Simulation summary

cubic perovskite CsCdF3 in Pm-3m, neutral Cu interstitial, 40-atom cell, from the pure elements by DFT (r2SCAN) -> energy of formation 4.37 eV
Li3CoN2 in C2/c, #15, V(Li)^{0} center (next to 1 Co, 5 Li and 4 N), 24-atom cell, from the pure elements by SevenNet-l3i5 (machine-learned potential) -> energy of formation 0.65 eV
Zr3MoC4 in R-3m, neutral O interstitial, 32-atom cell, from the pure elements by DFT (LDA) (remark: doubtful: it includes the strain energy of another functional's geometry) -> energy of formation -0.45 eV
Sn4S7Se in P1, #1, Se(Sn)^{0} center (site 3 of 4), 24-atom cell, from the pure elements by DFT (LDA) -> energy of formation 1.82 eV